First-principles data

With r2SCAN+rVV10, we obtain for trigonal Rb₂NaRhCl₆ (rubidium sodium rhodium chloride) in P3̄m1 an n-type DOS effective mass of 4.6 m0, an effective DOS Nc (T = 300 K) of 2.4e+20 cm⁻³, a ΔE to next CB of 0.31 eV, an effective mass of holes of 5.5 m0, a density-of-states mass md* for holes of 8.6 m0 and a hole effective density of states (Nv) at 300 K of 6.3e+20 cm⁻³.

With DFT (r2SCAN), we obtain for CsCuF6 in R-3m an n-type DOS effective mass of 9.5 m0, an effective DOS Nc (T = 300 K) of 7.3e+20 cm⁻³, a ΔE to next CB of 0.00 eV, an effective mass of holes of 6.5 m0, a density-of-states mass md* for holes of 6.1 m0 and a hole effective density of states (Nv) at 300 K of 3.8e+20 cm⁻³.

Calculations on orthorhombic Be₄H₇Br in Pmn2₁ with DFT (r2SCAN) yield an n-type DOS effective mass of 1.1 m0, an effective DOS Nc (T = 300 K) of 2.7e+19 cm⁻³, a ΔE to next CB of 0.00 eV, an effective mass of holes of 3.7 m0, a density-of-states mass md* for holes of 9.2 m0 and a hole effective density of states (Nv) at 300 K of 7e+20 cm⁻³.

With DFT (r2SCAN), we obtain for tetragonal CsScO₂ (cesium scandium oxide) in I4̄2d an n-type DOS effective mass of 0.41 m0, an effective DOS Nc (T = 300 K) of 6.5e+18 cm⁻³, a ΔE to next CB of 0.68 eV, an effective mass of holes of 2.2 m0, a density-of-states mass md* for holes of 3.3 m0 and a hole effective density of states (Nv) at 300 K of 1.5e+20 cm⁻³.